Computed values

| compound | space group | functional | remark | ΔHf [eV/atom] |
|---|---|---|---|---|
| Sc3As2Se | Immm | optB88-vdW | doubtful: it includes the strain energy of another functional's geometry | -1.6 |
| CoNiSi | Pnma, No. 62 | r²SCAN | - | -0.4 |
| PtCu3Al4 | Im-3m | rVV10 | - | -0.4 |
| Au5Zn2Al2 | C2/m, No. 12 | r2SCAN+SOC | doubtful: it includes the strain energy of another functional's geometry | -0.3 |
| RuCo2Rh6 | Immm, No. 71 | r²SCAN | doubtful: it includes the strain energy of another functional's geometry | 0.1 |
| ZrSe2 | C2/m, No. 12 | vdW-DF3-opt2 | - | -1.3 |
| Cs4Mg2Pb2AsP3 | Fmm2, No. 42 | PET-MAD-S 1.6 (machine-learned potential) | - | -0.5 |
| Sc5CoGa4 | P4/mmm | SevenNet-l3i5 (machine-learned potential) | - | -0.6 |